DFT results

bare copper(111), trimethylaluminium adsorbed on a full inhibitor layer of acetic acid (bound by AcOH → C2H3O2* + ½ H2; 6.7 per nm²), 1.48 nm² periodic slab, gas held at 10 Pa by transition-state theory on optB88-vdW//r2SCAN+rVV10 (remark: not checked against measurements; with estimated vibrations) → log10(equilibrium coverage) of the molecularly adsorbed species at 250 °C, as a fraction of sites and with reactions neglected -7.9
a-SiO2 slab with 4.1 surface OH per nm², reaction O-H* + RuO4 → O-RuO3(OH)* at a full inhibitor layer of butyltrihydroxysilane (bound by Si(nBu)(OH)3 + H* → SiC4H11O2* + H2O; 2.8 per nm²), less one molecule per cell,, 1.45 nm² of surface per supercell by optB88-vdW//r2SCAN+rVV10 (remark: not checked against measurements; one patch of a glass that a learned potential made; the slab has a lower form) → transition-state level, with the zero of energy at the separated reactants 0.51 eV, transition-state energy relative to the adsorbed state 1.25 eV, shift of the transition-state energy by the inhibitor, inhibited less uninhibited surface, each at its best site -0.02 eV, energy of the adsorbed products relative to the separated reactants 0.21 eV
gaseous SnH3(hmds), hmds: bis(trimethylsilyl)amido by PBE0-D3(BJ) → molecular dipole 0.14 D, HOMO level -6.77 eV, calculated frontier orbital energy gap 6.38 eV, ZPE 654.3 kJ mol⁻¹, S⦵(298 K) 580 J/(mol K), harmonic wavenumber of the strongest infrared band 983 1/cm
Al_Zr in the TiN(001)–m-ZrO2(010)–TiN(001) capacitor stack with 5.5 surplus O per nm², in m-ZrO2, 10.8 Å from the outermost atomic plane of the electrode at interface 1, coordinated by 7 O, 9.2×10¹³ cm⁻² by r2SCAN (remark: one site in one model) → q at E_F of the electrode -1 e, electrons donated by the defect to the electrode (Bader) -0.36, Bader charge of the Al atom 2.60 e, nearest-neighbor distance of the Al atom, to O 1.86 Å
amorphous In-Ga-Zn oxide (In:Ga:Zn = 1:1:4), O atom (bonded to 1 In, 1 Ga and 1 Zn; 2.90 Å from the defect) at an O vacancy holding one H (charge +1; as H on metal; the missing O was bonded to 1 In and 2 Zn; nearest metals Zn at 1.8 Å, In at 2.0 Å, Zn at 3.0 Å, Zn at 3.1 Å and Ga at 3.1 Å) by r2SCAN (remark: such values missed their lab check; a learned potential made the glass) → ¹⁷O C_Q 4.93 MHz, EFG tensor asymmetry 0.29
gaseous InMe(NHMe)⁺, singlet, cation of: methyl(methylamido)indium by ωB97X-D3(BJ) → Hirshfeld charge q(In) 0.96 e, Hirshfeld charge of the methyl ligand 0.06 e, Hirshfeld charge on the methylamido ligand -0.02 e
isolated Ne⁰–Hf⁰ atom pair, lowest-energy electronic solution found by scalar-relativistic r2SCAN → energy separation of the two lowest-lying electronic configurations found at an internuclear distance of 3.25 Å 0.02 eV
reaction RuCp2* → Ru(Cp)* + (Cp)* on Ru(10-11) by harmonic transition-state theory on RPBE//rev-vdW-DF2 (remark: the saddle is mainly another motion than the bond's breaking; the reactant is unbound in this method, so this means little) → log10(k_1/s⁻¹), forward step, T = 200 °C 0.3, log10(k_1/s⁻¹), forward step, T = 300 °C 2.5, log10(k_1/s⁻¹), forward step, T = 400 °C 4.0